Calculated properties

NaMgSbO₄ (P1̄), element: Na, temperature: 600, vacancies: 2 | PET-MAD corrected by r2SCAN, by classical dynamics | log₁₀ D*(Na) (value or upper bound, 600 K, 2% Na vacancies, MD with a DFT-corrected MLIP) -6.46 cm²/s | log₁₀ σ_Na (ionic, 600 K, 2% of Na sites vacant, value or upper limit) -1.86 log₁₀ of S/cm | Na diffusion activation energy E_a (2% of Na sites vacant, MD with a DFT-corrected MLIP) 0.31 eV
Na₃DyCl₆ (C2), element: Na, temperature: 600, vacancies: 2 | PET-OMat corrected by r2SCAN+rVV10, by classical dynamics | log₁₀ D*(Na) (value or upper bound, 600 K, 2% Na vacancies, MD with a DFT-corrected MLIP) -5.64 cm²/s | log₁₀ σ_Na (ionic, 600 K, 2% of Na sites vacant, value or upper limit) -0.92 log₁₀ of S/cm | Na diffusion activation energy E_a (2% of Na sites vacant, MD with a DFT-corrected MLIP) 0.41 eV
Na₃TbCl₆ (P3̄c1), element: Na, temperature: 600, vacancies: 2 | PET-OMat corrected by r2SCAN+rVV10, by classical dynamics | log₁₀ D*(Na) (value or upper bound, 600 K, 2% Na vacancies, MD with a DFT-corrected MLIP) -5.73 cm²/s | log₁₀ σ_Na (ionic, 600 K, 2% of Na sites vacant, value or upper limit) -0.71 log₁₀ of S/cm | Na diffusion activation energy E_a (2% of Na sites vacant, MD with a DFT-corrected MLIP) 0.41 eV